DFT results

Rb3Np2O5F2 (space group I4/mmm); r²SCAN; N$_v$ at 300 K 4.2e+20 per cm³; energy offset ΔE to the next same-spin valence band 0.00 eV; splitting between the highest spin-up and highest spin-down valence states 1.76 eV
Rb2SnTe2S (space group P-1); r2SCAN+rVV10; V$_{zz}$ at the Sn nucleus -11.2 ×10²¹ V/m²; EFG asymmetry parameter η at the Sn site 0.97; V$_{zz}$ at the S nucleus -13.5 ×10²¹ V/m²; EFG asymmetry parameter η at the S site 0.40; absolute value of eQV_zz/h at the sulfur nucleus 22.6 MHz; position of the highest-frequency peak in the sulfur NQR spectrum 11.6 MHz